PET-MAD-S 1.6 (machine-learned potential) run on La2NCl3 (space group Ibam), +0.5% biaxial strain in the (001) plane finished: volume = 24.7 Å^3/atom
PBE run on Mg6AlSn (space group P-6m2), +2.25% biaxial strain in the (11-20) plane finished: volume = 22.5 Å^3/atom
MACE-MPA-0 (machine-learned potential) run on ZrW₂TiSi₄ (space group Pm, no. 6), +1.5% (001) biaxial strain (remark: doubtful: it relaxed to a cell whose proportions differ from the given one's by over 8%) finished: volume = 15.1 Å^3/atom
SevenNet-0 (machine-learned potential) run on Mg2AgCd (space group Fm-3m) finished: volume = 19.9 Å^3/atom